Task: estimate the DFT (r2SCAN) result for a Mg substitutional on Al (next to 2 P and 2 Sb) in Al₃PAsSb [#20] (1/12 substitution).
Answer: calculated largest energy gap near the Fermi level 1.382 eV and calculated gap between the highest occupied and lowest unoccupied levels 0.000 eV

Task: estimate the DFT (r2SCAN) result for Sc₃Cu₂Al [#123].
Answer: cell length a 3.265 Å, c-axis lattice parameter 10.04 Å, mass density 4.484 g cm⁻³, nearest-neighbor distance averaged over all atoms 2.814 Å and mean Al–neighbor distance (14 nearest neighbors) 3.091 Å

Q: What does DFT (r2SCAN) give for the (100) surface of BaIn₂Ga₂ [#139] (9.5 Å slab)?
A: The surface energy γ is 0.65 J m⁻².

Task: estimate the DFT (r2SCAN) result for a H substitutional on O (site 2 of 2) in Ba₂Ir₃O₉ [#197] (1/18 substitution).
Answer: cell length a 9.386 Å, average of the 2 shortest interatomic distances from the doping site 1.780 Å and ΔV_atom/V_atom -2.104 %

Task: estimate the DFT (PBEsol) result for the (101) surface of Rb₂TeO₂F₄ [#87] (20.4 Å slab).
Answer: surface energy γ 0.10 J m⁻²

Task: estimate the DFT (r2SCAN) result for a neutral Se vacancy defect (site 1 of 3) in Zn₃Se₂Te [#21] (24-site supercell, all Δμ = 0 relative to the elemental phases).
Answer: defect formation energy 3.77 eV

Task: estimate the hybrid DFT (HSE06) result for the (112̄0) surface of Ni₃C [#182] (4.5 Å slab).
Answer: calculated VBM–CBM gap 0.00 eV

Q: What does DFT (PBEsol) give for the (100) surface of MgMnGe [#129] (7.7 Å slab)?
A: The electron work function is 4.28 eV.

Q: What does DFT (PBEsol) give for a neutral Cr vacancy defect in Cr₄SnSe₈ [#216] (periodic cell with 26 atoms)?
A: The DOS within ~0.4 eV of E_F is 0.317 states/eV per atom, the spin polarisation near the Fermi level is 70.81 %, the total spin magnetic moment of the cell is 17.32 μB and the maximum spin magnetic moment on a single atom is 2.791 μB.

Task: estimate the MACE-MPA-0 (machine-learned potential) result for a N substitutional on C in Y₅C [#166] (1/4 substitution).
Answer: energy of substitution -2.63 eV

Task: estimate the DFT (PBEsol) result for HfMoZr₆O₁₆ [#23].
Answer: energy of mixing ΔE_mix (reference states: HfZr₃O₈ and MoZr₃O₈, both in space group C222) 3.267 meV per atom

Task: estimate the DFT (PBEsol) result for a neutral Li interstitial in Ba4Bi2O [P21/m] (28-atom cell, from the pure elements) (remark: doubtful).
Answer: defect formation energy 0.40 eV